{"formula": "LiEuSn", "sg": "P-6m2", "xc": "r2SCAN meta-GGA", "compression modulus [GPa]": 35}
{"formula": "Ta3S4", "sg": "P63/m", "xc": "r2SCAN meta-GGA", "compression modulus [GPa]": 102}
{"formula": "hP16-tungsten triboride", "xc": "r2SCAN meta-GGA", "compression modulus [GPa]": 299}
{"formula": "ThIr3B2", "sg": "P6/mmm", "xc": "DFT (PBEsol)", "compression modulus [GPa]": 276}
{"formula": "MnPdGe", "sg": "P-62m", "xc": "r2SCAN meta-GGA", "compression modulus [GPa]": 119}
{"formula": "ZrRu3C", "sg": "Pm-3m", "xc": "r2SCAN meta-GGA", "compression modulus [GPa]": 277}
{"formula": "Ta3SiN2", "sg": "P63/mmc", "xc": "r2SCAN meta-GGA", "compression modulus [GPa]": 275}
{"formula": "SmMnSbO", "sg": "P4/nmm", "xc": "r2SCAN meta-GGA", "compression modulus [GPa]": 69}
{"formula": "Na2Sn4O9", "sg": "P-3c1", "xc": "r2SCAN meta-GGA", "compression modulus [GPa]": 133}
{"formula": "Cu2Ga2TeSe3", "sg": "C2", "xc": "r2SCAN+rVV10", "compression modulus [GPa]": 68}
{"formula": "B2 TiRu", "sg": "Pm-3m", "xc": "r2SCAN meta-GGA", "compression modulus [GPa]": 230}
{"formula": "MgGa2SnN4", "sg": "Pc", "xc": "r2SCAN+rVV10", "compression modulus [GPa]": 166}